{"compound": "Pb₃Fe₂(PO₄)₄", "space_group": "#14", "method": "r²SCAN+U", "bulk modulus B [GPa]": 82}
{"compound": "Zr2TiRh2In3", "space_group": "Amm2", "method": "r²SCAN", "bulk modulus B [GPa]": 128}